Simulation summary

Within HSE06, interstitial H near the interface of monoclinic ZrO2(001) on amorphous SiO2 (6.3 Å into the amorphous SiO2 from interface 1, bonded to 1 O at charge +1, bonded to 1 Si at charge -1) (remark: one site in one model; a metastable level; this method missed its lab check) is found to have an ε(+1/0) − E_VBM (monoclinic ZrO2) of 4.60 eV, a (+1/0) charge transition level below the CBM of monoclinic ZrO2 of 0.61 eV, a trap energy ET − EV for the +1/0 transition, with respect to the a-SiO2 valence band of 5.15 eV and a trap depth below the conduction band of amorphous SiO2, +1/0 transition of 2.32 eV.
Within r2SCAN+rVV10, an α-In2Se3 monolayer (at -4% biaxial strain, in a form that is polar, but stacked as AbBaC, on the polar form's lattice) (remark: not checked against measurements) is found to have a relative energy (polar phase set to zero) of 13.71 meV per 5-atom cell.
The etch step (*Ge)(*GeH)2GeF + HF(g) → (*Ge)(*GeH)GeF2 + *GeH2 (HF breaking the Ge-Ge chain bond) on H-terminated Ge(110) (one H per surface Ge atom) (1.36 nm² cell) was studied in RPBE//r2SCAN+rVV10 (remark: not checked against measurements), where its ΔE_ads prior to reaction (< 0 when bound) equals -0.22 eV and its reaction energy ΔEr (product relative to isolated reactants) equals 0.96 eV.
V_O + H + F near the a-SiO2/a-InGaZnO4 interface (model 2) (0.5 Å into the amorphous InGaZnO4 from interface 1) was studied in HSE06 (remark: one site in one model), where its total spin magnetization in charge state +2 equals 0.00 μ_B.
Within r2SCAN with a full core hole, an O atom (neighbours Ga at 1.97 Å (which has 3 O), Zn at 2.01 Å (4 O), In at 2.15 Å (4 O), In at 2.32 Å (6 O); 2.5 Å from the defect) at an O vacancy (charge 0; the missing O was bonded to 1 In, 1 Ga and 1 Zn; nearest metals Ga at 1.5 Å, Zn at 1.6 Å, In at 2.2 Å, Zn at 3.3 Å and Zn at 3.4 Å) in amorphous In-Ga-Zn oxide (In:Ga:Zn = 2:1:2) (1 eV broadening, energy scale calibrated to ZnO's measured peak) (remark: not checked against measurements; a learned potential made the glass) is found to have a cross section at the 1st of 3 maxima in the O K-edge NEXAFS spectrum of 0.38 Mb, a X-ray absorption cross-section σ at the 2nd of 3 O K-edge peaks of 1.03 Mb and an O K-edge NEXAFS cross section at the 3rd of 3 maxima of 0.93 Mb.
gaseous Hf(MeCp)2Me (name: methylbis(methylcyclopentadienyl)hafnium) was studied in ωB97M-V//ωB97X-D3(BJ), where its Hf 5d character of the vertically ionized orbital equals 68 %, its Hf 6s character of the vertically ionized orbital equals 14 %, its C 2p character of the vertically ionized orbital equals 13 % and its r.m.s. radius of the orbital that loses an electron on vertical ionisation equals 1.8 angstrom.
Within ωB97X-D3(BJ), the reactant complex of the gas-phase oxidative addition Ir(acac) + HCl → IrH(acac)Cl (singlet; acac: acetylacetonate) is found to have an entropy change from the isolated reactants at 298 K and 1 bar of -132.6 J/(mol K) and a sum of Hirshfeld charges on the atoms of the first reactant of -0.20 e.
Within r2SCAN+rVV10, tricarbonyl(trimethylenemethane)ruthenium adsorbed on a full inhibitor layer of hexafluoroacetylacetone (enol) (bound by Hhfac + NH2* → C5HO2F6* + NH3; 1.7 per nm²), less one molecule per cell, on NH2/NH-terminated amorphous Si3N4 (4.3 NH2/nm², 4.3 NH/nm²) (1.16 nm² cell) (remark: one patch of a glass that a learned potential made; the slab has a lower form) is found to have a d_min(C_molecule–H_surface) of 2.46 angstrom, a height of the precursor Ru atom above the topmost heavy atom of the undisturbed layer of -0.1 angstrom and a sum of the Bader net atomic charges over the adsorbed molecule of 0.00 e.
Within HISS, the Si_C defect near the polar-face SiO2/4H-SiC interface (0.4 Å into the 4H-SiC from interface 2, the C face, (000-1), of 4H-SiC against SiO2, at a site bonded to 4 Si, Fermi level at the VBM of 4H-SiC, against Si and graphite) (remark: one site in one model; includes a wider rearrangement of the stack; not converged with the cell's size; not checked against measurements) is found to have an E_f (q = -2) of 11.94 eV.
A C atom (in CH3; bonded to 3 H, and to Si of the surface) of reacted Pt(MeCp)Me3 (split into C8H13Pt (on Si) and CH3 (on Si)) on bare (010) surface of NiSi (space group Pnma, b < a and b < c) (coverage 0.89 per nm²) was studied in RPBE ΔSCF on r2SCAN+rVV10 geometries (remark: its lab check passed, but had no case like this; the thin slab distorts; the surface is metastable, as it has a lower form; other products may be lower), where its BE(C 1s) relative to the Fermi edge with single-line experimental calibration equals 283.66 eV.
Within r2SCAN, the Al_Ga–O_i center in monoclinic InGaZnO4 (P2/m) (Ga and Zn ordered in rows, charge +2, C1 symmetry, atom: the defect's O, with 2 O and 1 In as neighbours) is found to have an Einstein wavenumber ν̃_E in the stiffest direction with the remaining atoms held fixed of 733 cm⁻¹, a ν̃_E (intermediate-stiffness axis, all other atoms fixed) of 583 cm⁻¹ and a lowest principal Einstein frequency of the atom with the rest of the lattice held fixed of 293 cm⁻¹.
a freestanding (011)-oriented monoclinic ZrO2 (P21/c) thin film with a thickness of 8 cation layers (bare) was studied in HSE06 on r2SCAN+rVV10 geometries (remark: this method missed its lab check; the k-mesh can miss a band edge), where its ionization energy from the bulk VBM averaged over both surfaces equals 6.94 eV.
Within RPBE//rev-vdW-DF2, the elementary step CH3CNCH* + * → CH2CNCH* + H* on Ir(111) is found to have an energy barrier for the surface reaction from the adsorbed initial state of 0.73 eV.
CaF2-type NiSi2 ((110) top surface, current in that plane and perpendicular to [1-10], single crystal with fully diffuse surfaces) was studied in r2SCAN + a Boltzmann size-effect model (remark: not checked against measurements; its bulk resistivity comes from a calculation that missed its lab check), where its electrical resistivity at T = 295 K for a square cross-section interconnect line with 5 nm width equals 29.8 uOhm cm, its electrical resistivity at T = 295 K for a square cross-section interconnect line with 10 nm width equals 21.4 uOhm cm and its electrical resistivity at T = 295 K for a square cross-section interconnect line with 20 nm width equals 16.6 uOhm cm.
Within rev-vdW-DF2, BH2OC(CH3)(CHC(CH3)(O))* → BH2* + acac* on Mo(321) (acac: acetylacetonate) is found to have a B-O bond length in the transition state (breaking bond) of 2.00 angstrom, a rigid-slab imaginary frequency at the first-order saddle point, given as a positive number of 247 cm⁻¹, a Q_ads^TS (Bader, net) of -1.81 e and a ZPE correction to the forward barrier of -0.03 eV.
Within harmonic transition-state theory on RPBE//rev-vdW-DF2, the reaction CH2CHC* → CHCHC* + H* on Ni-terminated δ-Ni2Si(100) (axes b < a < c) is found to have a log₁₀ of the forward rate constant kf (s⁻¹) at 200 °C of 3.5, a log₁₀ of the forward rate constant kf (s⁻¹) at 300 °C of 5.1, a log₁₀ of the forward rate constant kf (s⁻¹) at 400 °C of 6.3 and a log10 of the site-normalized backward rate constant in s⁻¹ at unit coverages, 300 °C of 5.8.